Calculated properties

the gas-phase dissociative electron attachment e⁻ + Sc(SH)2 → Sc(SH)⁻ + SH by ωB97M-V//ωB97X-D3(BJ) (remark: not checked against measurements) => thermochemical threshold Eth(0 K) 2.72 eV
amorphous In-Ga-Zn oxide (In:Ga:Zn = 3:1:1), O atom (neighbours Ga at 1.81 Å (which has 5 O), In at 2.13 Å (6 O), In at 2.18 Å (6 O)), defect-free, quenched sample 1 by LAK ΔSCF on r2SCAN geometries (remark: not checked against measurements; a learned potential made the glass) => oxygen 1s core-level binding energy minus its mean value in the film without defects -0.02 eV
reactant complex of the gas-phase ligand exchange ScCp3 + Al(CH3)3 → Sc(CH3)Cp2 + Al(CH3)2Cp, singlet state by ωB97X-D3(BJ) => Al-C bond distance (bond that forms during the reaction) 2.50 Å, aluminum-carbon bond order from Mayer analysis for the bond that the reaction forms 0.30
amorphous InZnO_x (In/Zn = 1/5), O atom (bonded to 1 In and 3 Zn; 3.80 Å from the defect) at an O vacancy holding two H (charge 0; as two H on metals; the missing O was bonded to 3 In; nearest metals In at 2.0 Å, In at 2.3 Å, In at 2.8 Å, Zn at 3.5 Å and Zn at 3.6 Å) by r2SCAN (remark: such values missed their lab check; a learned potential made the glass) => ¹⁷O quadrupolar coupling constant C_Q -2.27 MHz, quadrupolar asymmetry 0.83
gas-phase reaction SiHMe3 → SiHMe2 + Me by PBE0-D3(BJ) => Si-L bond length in the reactant (L = leaving ligand, bound through C) 1.873 Å, sum of Wiberg-Mayer bond orders to the leaving ligand 0.91, relaxed force constant of the dissociating bond 285 N/m, atoms-in-molecules (AIM) charge on the leaving ligand in the reactant -0.70 e, electronic dissociation energy to unrelaxed fragments 422 kJ mol⁻¹
Cl-covered Si(001)-2×1, strained by −1.5% in its plane, reaction SiCl2(g) + Cl* → SiCl3* (insertion in a surface bond) at a surface Si atom, 2.29 nm² cell by transition-state theory on ωB97M-V//r2SCAN+rVV10 (remark: not checked against measurements) => log10 of the surface reaction rate constant in s⁻¹, starting from the adsorbed state, at 800 °C 8.7
an adatom of Ti on free-standing monolayer h-BN by rev-vdW-DF2 (remark: the conduction band edge is a weakly bound state; such values missed their lab check) => charge-state transition level (2+/+) under the CBM 6.00 eV, donor ionization energy (+/0) 2.76 eV
bare NiAl(110), surface Al atom (bonded to 6 Ni and 2 Al, and to 2 F of the adsorbate; 0.5 Å above the adsorbate-free surface's top heavy atom) beside reacted WF6 (split into F5W (on Al and Ni) and F (on Al)), coverage 1.08 per nm² by RPBE ΔSCF on r2SCAN+rVV10 geometries (remark: its lab check passed, but had no case like this; other products may be lower) => Al 2p3/2 binding energy shift relative to the substrate peak 1.19 eV
single Au atom on free-standing graphene with a six-atom vacancy (one ring removed) whose 6 edge atoms are each terminated by one F by rev-vdW-DF2 on r2SCAN+rVV10 geometries (remark: the same calculation in r2SCAN+rVV10 missed its lab check) => ΔETS for atom permeation, referenced to the gas-phase atom 1.37 eV, transition-state energy for passing through the sheet, relative to an adatom on the pristine sheet 1.74 eV
the Sc vacancy on Al/Sc-terminated L12 Al3Sc(211), ideal cut, lowest-energy termination by r2SCAN (remark: not checked against measurements) => Vineyard frequency prefactor, hop along [011̄] 1300 THz, size of the imaginary frequency along the reaction coordinate at the transition state, migration along [011̄] 3.4 THz
glassy Al₂O₃, one N2 molecule by rev-vdW-DF2 on r2SCAN+rVV10 geometries (remark: not checked against measurements; a learned potential made the glass; for the intact gas, which may also react with the glass) => E_sol (most stable site, vs. free gas, < 0 if bound, median of 5 cells) 1.00 eV
ZrBr₂ (R3̄, #148) by rev-vdW-DF2 (remark: not checked against measurements; has imaginary modes; open d shells are described poorly without a U) => harmonic-phonon reaction free energy for formation from solid Zr and Br₂ gas (200 °C, 1 bar) -1.205 eV per atom, harmonic-phonon reaction free energy for formation from solid Zr and Br₂ gas (300 °C, 1 bar) -1.152 eV per atom, harmonic-phonon reaction free energy for formation from solid Zr and Br₂ gas (400 °C, 1 bar) -1.099 eV per atom
clean Cu(111) surface, pentakis(dimethylamido)tantalum adsorbed on a full inhibitor layer of butanethiol (bound by BuSH → C4H9S* + ½ H2; 6.1 per nm²), 1.48 nm² of surface per supercell by r2SCAN+rVV10 => closest-contact distance r_min from adsorbate H to inhibitor H 2.27 Å, vertical position of the precursor's Ta atom relative to the topmost non-hydrogen atom of the unperturbed layer, positive above 4.7 Å, Q_Bader(adsorbate) 0.00 e
(0001) surface of ruthenium with every fcc hollow occupied by one hydrogen atom, surface Ru atom (bonded to 2 H and 9 Ru, and to C of the adsorbate; 0.2 Å above the adsorbate-free surface's top heavy atom) beside reacted hexafluorobutadiene (turned into C4HF6 (with H from the slab, on Ru)), surface coverage 0.99 nm⁻² by r2SCAN ΔSCF on r2SCAN+rVV10 geometries (remark: its lab check passed, but had no case like this; other products may be lower) => Fermi-referenced Ru 3d5/2 XPS binding energy calibrated to a single measured peak 279.88 eV, Ru 3d5/2 binding energy shift relative to the substrate peak -0.12 eV, initial-state component of the Ru 3d5/2 binding energy shift with respect to the substrate line -0.15 eV, screening component of the substrate-referenced ruthenium 3d5/2 binding-energy shift 0.03 eV
Si₄O₅N₂/Si(001) interface, Si dangling bond (backed by three Si, a centre of the Pb family) near the interface, 0.9 Å into the Si from interface 1, total charge +1, reaction: Si-H + H on an anion → bare Si + H2 by HISS (remark: one path at one site in one model; the H2 is bound to the site; the same calculation in HSE06 missed its lab check) => energy barrier from the initial state to the transition state 1.21 eV, reverse barrier 0.29 eV, reaction energy 0.92 eV
a-SiO₂ with a surface OH coverage of 4.1 per nm², reaction O-[C4H12NSi]* + MoF6 → O-MoF5* + [C4H12NSi]F at a full inhibitor layer of bis(dimethylamino)dimethylsilane (bound by SiMe2(NMe2)2 + H* → SiC4H12N* + C2H7N; 2.1 per nm²), less one molecule per cell,, 1.45 nm² slab cell, gas phase at 10 Pa by transition-state theory on r2SCAN+rVV10 (remark: not checked against measurements; its electronic state is in doubt; one patch of a glass that a learned potential made; the reference layer relaxed to a lower form; the slab has a lower form; with estimated vibrations) => log10 of the frequency factor for reaction of the adsorbed molecule in s⁻¹ at 400 °C 12.0, log10 of the first-order rate constant for reaction of the adsorbed species, in s⁻¹, at 400 °C -2.1
beta-Si3N4 (P63/m), Mn on Si's site, charge +1, spin 1, about Cs symmetry, nucleus: N with 1 Mn at 1.77 Å and 2 Si at 1.77 Å, 1.77 Å from the atom with the most spin by r2SCAN on HSE06 geometries => quadrupolar coupling constant CQ for nitrogen-14 -1.40 MHz, net spin within the atom's Voronoi cell 0.037 electrons
bare TiN(100), Si atom (in C3H7Cl2Si; bonded to C and 2 Cl, and to Ti of the surface) of reacted Si(nPr)Cl3 (split into C3H7Cl2Si (on Ti) and Cl (on Ti)), coverage 0.86 per nm² by PBEsol ΔSCF on r2SCAN+rVV10 geometries (remark: not checked against measurements; other products may be lower) => core-level Si 2p3/2 binding-energy shift (relative to Si bonded to C and 3 Cl in gaseous Si(nPr)Cl3, after adding the adsorbate-free surface's work function) -4.76 eV
alpha-GaN, sodium atom occupying a gallium lattice site, charge +1, spin 3/2, about C3v symmetry, nucleus: Ga with 4 N at 1.94 to 2.01 Å, 4.95 Å from the atom with the most spin by HSE06 => CQ(⁶⁹Ga) 15.2 MHz, η_EFG 0.00, net spin within the atom's Voronoi cell 0.000 electrons
gaseous nBu, name: butyl radical by binary-encounter-Bethe (BEB) theory on Hartree-Fock orbitals with an ωB97M-V threshold => peak value of the total electron ionisation cross-section Q_ion 10.9 Å²
Sc + Nb system (two neutral atoms in free space), lowest-energy spin-unrestricted solution found by scalar-relativistic ωB97M-V (remark: unlike r2SCAN's) => net number of unpaired spins at a separation of 1.2 Å 2, net number of unpaired spins at a separation of 1.3 Å 2, net number of unpaired spins at a separation of 1.4 Å 2, net number of unpaired spins at a separation of 1.5 Å 2, net number of unpaired spins at a separation of 1.6 Å 2, net number of unpaired spins at a separation of 1.8 Å 2
amorphous Ta2O5 with 4.7 OH per nm², MoO2Cl2 adsorbed on a full inhibitor layer of acetic acid (bound by AcOH + OH* → C2H3O2* + H2O; 3.9 per nm²), 1.27 nm² cell, gas at 10 Pa by transition-state theory on HSE06-D3(BJ)//r2SCAN+rVV10 (remark: not checked against measurements; one patch of a glass that a learned potential made; the slab has a lower form; with estimated vibrations) => log₁₀ of the equilibrium fractional surface coverage of the undissociated molecule at 400 °C, reactions excluded -4.2
clean W(100) surface, one impact of a neutral 8 eV He atom, incidence ⊥ surface, top-layer W 0.55 Å off the incident axis, another W 1.49 Å off it at depth 1.5 Å, slab T = 0 K, depth from the top host atom (+ below, − above) by r2SCAN molecular dynamics (remark: one trajectory, not a mean) => instantaneous slab kinetic energy (t = 0.7 fs) 0.00 eV, instantaneous slab kinetic energy (t = 4 fs) 0.00 eV, instantaneous slab kinetic energy (t = 7.3 fs) 0.00 eV, instantaneous slab kinetic energy (t = 10.7 fs) 0.00 eV, instantaneous slab kinetic energy (t = 14.4 fs) 0.14 eV, instantaneous slab kinetic energy (t = 16.5 fs) 0.37 eV
non-crystalline In₂O₃, O atom (bonded to 4 In at 2.15 to 2.34 Å), defect-free, melt-quenched sample 1 by HSE06 on r2SCAN geometries (remark: such values missed their lab check; a learned potential made the glass) => ¹⁷O quadrupolar coupling constant C_Q 4.97 MHz